First-principles data

Q: What does LDA give for K2TaNbO6 in P4/mmm, #123 (+5.4% shear strain between [001] and [100]) (remark: doubtful)?
A: The reciprocal of the direction-averaged inverse hole effective mass is 1.480 mₑ.

Q: What does TASK give for InGaAlP3 in P3m1, #156 (-2% biaxial strain in the (0001) plane)?
A: The reciprocal of the direction-averaged inverse hole effective mass is 0.318 mₑ.

Task: estimate the GGA-PBEsol result for ordered W0.5Mo0.5O3 in P4cc, #103 (+1% biaxial strain in the (110) plane) (remark: doubtful).
Answer: reciprocal of the direction-averaged inverse hole effective mass 3.517 mₑ

Task: estimate the GGA-PBEsol result for ordered W0.5Mo0.5O2 in P-6m2, #187 (-3% biaxial strain in the (0001) plane).
Answer: reciprocal of the direction-averaged inverse hole effective mass 0.541 mₑ

Task: estimate the PBE+D3 result for Na2LiS3 in Amm2, #38.
Answer: reciprocal of the direction-averaged inverse hole effective mass 0.930 mₑ

Q: What does GFN1-xTB (tight binding) give for WMoS2Se2 in Cm (+1.5% biaxial strain in the (100) plane) (remark: doubtful: it relaxed to a cell whose proportions differ from the given one's by over 8%)?
A: The reciprocal of the direction-averaged inverse hole effective mass is 0.839 mₑ, the strain energy E_s is 4.863 meV atom⁻¹ and the average of the two in-plane principal stresses (tension taken as positive) is 2.785 GPa.

Task: estimate the rev-vdW-DF2 result for ordered W0.5Mo0.5Te2 in P-6m2, #187 (+1.2% shear strain between [1-100] and [0001]) (remark: doubtful).
Answer: reciprocal of the direction-averaged inverse hole effective mass 1.438 mₑ

Task: estimate the optB88-vdW result for InCu7O4 in C2/m, #12 (+3.6% biaxial strain in the (001) plane).
Answer: reciprocal of the direction-averaged inverse hole effective mass 1.193 mₑ, strain energy E_s 2.968 meV atom⁻¹ and average of the two in-plane principal stresses (tension taken as positive) 1.033 GPa

Task: estimate the GGA-PBE result for Bi3Se4Br in C2/m, #12.
Answer: reciprocal of the direction-averaged inverse hole effective mass 0.890 mₑ

Q: What does mBJ give for ScBi2FeO6 in R3, #146 (+3% biaxial strain in the (0001) plane)?
A: The reciprocal of the direction-averaged inverse hole effective mass is 2.029 mₑ and the highest spin magnetic moment among all atomic sites is 4.114 Bohr magnetons.

Task: estimate the GFN1-xTB (tight binding) result for SnSi11 in Cm, #8 (-0.75% uniaxial strain along [001]).
Answer: reciprocal of the direction-averaged inverse hole effective mass 0.252 mₑ, strain energy E_s 0.476 meV atom⁻¹ and axial stress under uniaxial loading (tensile positive) -0.893 GPa

Task: estimate the revPBE result for Al3PAs2 in Imm2, #44 (on the lattice of Ga3PAs2).
Answer: reciprocal of the direction-averaged inverse hole effective mass 0.288 mₑ